{"compound": "BaC2", "space_group": "C2/c", "experiment": "BaC2 (tetragonal, I4/mmm): density 3.895 g/cm³ (X-ray)", "method": "HSE06", "lattice parameter a [Å]": 7.567, "unit-cell edge length b [Å]": 4.765, "unit-cell parameter c [Å]": 8.192, "density [g cm⁻³]": 3.837, "average nearest-neighbor distance ⟨d_NN⟩ [Å]": 1.819, "interaxial angle β in the conventional cell [degrees]": 109.0}
{"compound": "Ge4 Hf1 Mo11", "space_group": "Immm, orthorhombic", "system": "close pair", "method": "PBEsol", "mean density of states in a window of roughly ±0.4 eV centred on E_F [states/eV per atom]": 0.485}
{"compound": "Ag2 Ba3 Sn2", "system": "(001) surface slab, about 8 Å thick (on the ordered crystal's own axes)", "method": "rev-vdW-DF2", "electron work function [eV]": 2.92}
{"compound": "chalcopyrite ZnSiSb2", "system": "(110) surface plane, 12.8 Å film", "method": "r²SCAN+D4", "surface formation energy [J/m^2]": 0.73}
{"compound": "Au1 O1 P2 Y2", "space_group": "C2/m, monoclinic", "system": "F on the O site (FO), 1 in 6", "method": "r2SCAN", "substitution energy E_sub [eV]": 0.16}
{"compound": "Br6 Sn1 Zr1", "space_group": "C2/m, monoclinic", "system": "atomically thin sheet, 1 layer", "method": "HSE06+D3", "average nearest-neighbor distance ⟨d_NN⟩ [Å]": 2.666, "thickness between the outermost atoms [Å]": 3.738, "lattice parameter a [Å]": 8.280, "unit-cell edge length b [Å]": 11.17}
{"compound": "B1 Fe3", "space_group": "Pnma, orthorhombic", "system": "(010) surface plane, 9.8 Å film", "method": "PBEsol", "electron work function [eV]": 4.03}
{"compound": "O3 V1 Y1", "space_group": "Pnma, orthorhombic", "system": "Ba on the Y site (Ba_Y), 25% Ba", "method": "r2SCAN", "lattice parameter a [Å]": 5.515, "unit-cell edge length b [Å]": 7.749, "unit-cell parameter c [Å]": 5.396, "average distance from the impurity site to the 8 nearest atoms [Å]": 2.698, "ΔV/V (per-atom volumes) [%]": 2.685}
{"compound": "Cu1 Si1 Y1", "space_group": "P63/mmc, hexagonal", "system": "(11-20) surface plane, 8.2 Å film", "method": "PBEsol", "mean density of states in a window of roughly ±0.2 eV centred on E_F [states/eV per atom]": 0.461}
{"compound": "Pt6Ni5Al", "space_group": "C2/m", "system": "(100) surface, 6.5 Å film", "method": "HSE06", "remark": "doubtful", "electron work function [eV]": 4.69}
{"compound": "Cd7 S2 Se3 Te2", "space_group": "Cm, monoclinic", "system": "Bi on the Te site (BiTe) (site 1 of 2), 1 in 6", "method": "HSE06", "calculated energy of the lowest unoccupied state relative to the highest occupied state [eV]": 0.000}
{"compound": "Ca1 La1 O4", "space_group": "Cm, monoclinic", "system": "(010) surface plane, 8.0 Å film", "method": "PBEsol", "mean density of states in a window of roughly ±0.2 eV centred on E_F [states/eV per atom]": 1.012}
{"compound": "Ag4 Co1 Ni5 Rh2", "space_group": "P1, triclinic", "method": "PET-OMat-S (machine-learned potential)", "shear sound speed (polycrystalline) [km s⁻¹]": 2.062, "Debye temperature from elastic wave velocities [K]": 288.9}
{"compound": "Al2 Ga1 N4 Sc1", "space_group": "Cmmm, orthorhombic", "system": "Ge on the Ga site (GeGa), 1 in 4", "method": "PBEsol", "remark": "doubtful", "net μ_spin per cell [μ_B]": 0.144, "maximum atom-resolved spin moment [μ_B]": 0.049}
{"compound": "O4 Ra2 Zr1", "space_group": "I4/mmm, tetragonal", "system": "neutral Ra vacancy (VRa), 35-atom cell, from the pure elements", "method": "PBEsol", "formation energy E_f [eV]": 7.46}
{"compound": "La2YSb2", "space_group": "P4/mbm", "system": "Ga substituting for Sb, 1 in 16", "method": "r2SCAN", "lattice parameter a [Å]": 8.441, "unit-cell parameter c [Å]": 4.452, "average distance from the impurity site to the 9 nearest atoms [Å]": 3.279, "ΔV/V (per-atom volumes) [%]": -0.536}